bare Cu(111) versus amorphous HfO2 with 6.7 OH per nm², initial uptake of (cyclopentadienyl)tris(dimethylamido)hafnium after the inhibitor 3-hexyne (100 Pa; a layer with a one-molecule gap in each cell wherever it stays), precursor at 10 Pa by transition-state theory on rev-vdW-DF2//r2SCAN+rVV10 (no better than guessing on published processes) (remark: this method missed its lab check on sticking probabilities; first steps on ideal surfaces, not a film's selectivity; one patch of a glass that a learned potential made; this approach missed its lab check on selectivity; uptake on Cu(111) is rough) → log10 uptake rate on Cu(111) minus log10 uptake rate on HfO<sub>2</sub> at 150 °C -1.6, log10 uptake rate on Cu(111) minus log10 uptake rate on HfO<sub>2</sub> at 250 °C -8.5, log10 uptake rate on Cu(111) minus log10 uptake rate on HfO<sub>2</sub> at 350 °C -2.8